Simulation summary

At the PBEsol level, the point defect Li_i (q = 0) in Ga6In2N7Sb [Pm, no. 6] (32-atom supercell, referenced to the pure elements) shows a formation energy E_f of -0.47 eV. According to LAK, a neutral Mg vacancy (site 2 of 3) in Mg5Ni3O8 [R-3m] (32-atom cell, from the pure elements) (remark: doubtful: it includes the strain energy of another functional's geometry) has a formation energy E_f of 7.33 eV. At the PBEsol level, the point defect Ti_Nb (q = 0) in Ru6Nb2TaTi3 [P-3m1, no. 164] (36-atom supercell, referenced to the pure elements) shows a formation energy E_f of -1.28 eV. According to HSE06, the point defect V_Ir (q = 0) in NiIrGe2Si2 [R-3m, no. 166] (24-atom supercell, referenced to the pure elements) (remark: doubtful: it includes the strain energy of another functional's geometry) has a formation energy E_f of 2.18 eV. At the HSE06 level, a neutral O vacancy in CoCNO2H5Cl2 [C2/c] (48-atom cell, from the pure elements) (remark: doubtful: it includes the strain energy of another functional's geometry) shows a formation energy E_f of 4.80 eV. According to PBEsol, a neutral Zn vacancy (5-fold site) in CaZn2Sn2 [P4/nmm] (30-atom cell, from the pure elements) (remark: doubtful) has a formation energy E_f of -0.16 eV. According to r²SCAN+D3(BJ)-ATM, the point defect V_Po (q = 0) in CdBaOPo [P63mc, no. 186] (32-atom supercell, referenced to the pure elements) (remark: doubtful: it includes the strain energy of another functional's geometry) has a formation energy E_f of 2.05 eV. According to PET-OMAD-S (machine-learned potential), the point defect V_La (q = 0) in Ni4LaSi [Cmmm, no. 65] (36-atom supercell, referenced to the pure elements) has a formation energy E_f of 3.69 eV.